- tetragonal ordered Hf0.75Zr0.25O2 (space group I-42m): HSE calculated least direct gap 6.16 eV
- rhombohedral As1 In1 Te1 Zn1 (space group R3m): r2SCAN+rVV10 energy of the cheapest swap of two unlike atoms 0.33 eV
- orthorhombic Hf1 Ni1 Te2 (space group Cmce): r2SCAN+rVV10 magnetic moment 0.00 μB per atom
- YAgTe2 (space group P-421m): HSE calculated least direct gap 1.49 eV, calculated band gap with spin-orbit coupling 1.41 eV